DFT results

At the r²SCAN level, a (11-20) film of Y2C (about 7 Å thick) shows a density of electronic states g(E) within roughly 0.2 eV on either side of the Fermi level of 0.752 states/eV per atom.
At the PBEsol level, an isolated sheet of hafnium(IV) telluride (HfTe₂) (#164) (thickness of 4 layers) shows a WF of 4.87 eV.